Computed values

r2SCAN predicts that Mg2CoH5 in P4/nmm has a density of 2.93 g/cm³ and a cohesive energy of 2.78 eV/atom. Experimentally, it has a density of 2.82 g/cm³.